Simulation summary

loss of one H atom from adsorbed BH₃ to the Rh(111) surface, leaving BH₂* and H*, at a chlorine precoverage of 7.0 atoms per nm², 1.01 nm² of surface per periodic cell; r2SCAN+rVV10//rev-vdW-DF2 (remark: the same calculation in rev-vdW-DF2 missed its lab check on clean surfaces' barriers; any barrier to entering the layer is left out; the slab's lower magnetic state isn't used); ETS relative to the gas-phase reactant: -1.58 eV
aluminum and germanium co-doped monoclinic Hf₀.₅Zr₀.₅O₂ (P21/c) on 6.25% and 3.12% of cation sites respectively, with 1.56% of O sites vacant for charge compensation, zero external stress, random alloy modelled by one Zr₁₅Hf₁₄Al₂GeO₆₃ SQS; r2SCAN+rVV10 (remark: not checked against measurements); pseudocubic short-axis length: 5.087 Å; intermediate pseudo-cubic cell parameter: 5.134 Å; longest pseudocubic lattice parameter: 5.309 Å
Ge substituting for S in free-standing monolayer 2H-MoS₂; rev-vdW-DF2 (remark: not checked against measurements); formation energy when neutral (from diamond-structure Ge and α-S): 3.17 eV
cluster of 3 W atoms on the bare InP(110) surface, lowest-energy configuration found, surface reaction allowed; r2SCAN+rVV10 (remark: this method missed its lab check; may include a change of the surface itself; an atom lies within the surface; it reacts with the surface, and a lower structure may well be missing); −E_form per atom of the adsorbed cluster, relative to isolated adatoms (positive = stable): 0.81 eV; energy per metal atom referenced to the bulk phase of the metal: 2.26 eV; cluster binding energy per atom with respect to atoms in vacuum (> 0 if bound): 6.09 eV